| Compound | Space group | Method | Resistivity at 300 K [μΩ cm] |
|---|---|---|---|
| intermetallic NaAu4Cd2 | #139 | DFT-PBEsol | 8.3 |
| RhZn | Pm-3m | DFT (r2SCAN) | 4.7 |
| AuCdSn | F-43m | DFT-PBEsol | 8.1 |
| Sc4SnCN2 | #156 | DFT-PBEsol | 29.4 |
| Lu3Ru3GeAs2 | #189 | DFT-PBEsol | 14.3 |
| intermetallic Li2PdAl | #216 | DFT-PBEsol | 7.4 |
| Li2ZnGa | F-43m | DFT (r2SCAN) | 7.0 |
| Hf2TlC MAX phase | - | DFT-PBEsol | 11.5 |